Simulation summary

| crystal | system | functional | remark | work function Φ [eV] | measured |
|---|---|---|---|---|---|
| Ta2Fe3Co | (10-10) film, about 12 Å thick (on the ordered crystal's own axes), with Mn for the outermost Fe | HSE03 | doubtful | 4.3 | - |
| hcp Co | (0001) surface plane, 6.0-Å-thick slab | r2SCAN | - | 5.1 | work function = 5.2 eV (single crystal, (0001) face, angle-resolved photoemission) |